First-principles data

CdMgSSe in P3m1 | PET-OMAD-S (machine-learned potential) | average volume per atom 25.4 Å³/atom